Within r2SCAN on HSE06 geometries, the Zn_{Ga} defect in InGaZnO4 (IGZO) (space group P2/m) (Ga and Zn ordered in rows, charge +1, spin 1, about Cs symmetry, nucleus: Zn with 4 O at 1.94 to 1.99 Å, 2.47 Å from the atom with the most spin, mean of 2 alike) (remark: a mean over unlike nuclei or directions; the sign means little, as η is near 1) is found to have a ⁶⁷Zn quadrupolar coupling constant C_Q of 7.66 MHz.
Within DFT-HSE06, the Fe_{Zn} defect in ZnO (zinc(II) oxide) (charge +1, spin 5/2, about C3v symmetry, nucleus: Zn with 4 O at 1.95 to 2.03 Å, 3.26 Å from the atom with the most spin, mean of 9 alike) is found to have a ⁶⁷Zn quadrupolar coupling constant C_Q of 11.1 MHz, an electric field gradient asymmetry parameter of 0.23, a spin-up minus spin-down electron count in the atom's Voronoi cell of 0.005 electrons, a net s-electron spin within the atom's projector augmented-wave sphere of 0.001 electrons, a N_p↑ − N_p↓ in the atom's PAW sphere of 0.001 electrons and an integrated d spin density inside the atomic PAW sphere of 0.003 electrons.